Computed values

Q: What does DFT-HSE06 give for complex of one oxygen vacancy and 2 hydrogen atoms near the a-Al2O3/a-InGaZn4O7 interface (0.4 Å into the amorphous Al2O3 from interface 2) (remark: one site in one model; a metastable level; includes a wider rearrangement of the stack; this method missed its lab check)?
A: The ε(+1/0) − E_VBM, a-InGaZn4O7 is 1.56 eV.